## α-cristobalite SiO2(101) with 4.9 single silanols per nm², reaction O-Si(OEt)3* + H → O-Si(OEt)2(OCHMe)* + H2 (hydrogen abstraction by a radical; following O-H* + Si(OEt)4 → O-Si(OEt)3* + EtOH; the grafted Si is bonded to one O of the surface), 1.63 nm² cell
rev-vdW-DF2//r²SCAN+rVV10 results
remark: not checked against measurements
E<sub>a</sub> (from the adsorbed state): 0.01 eV
transition-state energy relative to the separated reactants: -0.01 eV
transition-state energy relative to the adsorbed products: 0.43 eV
overall energy barrier including desorption (largest rise from any state to a subsequent one): 0.05 eV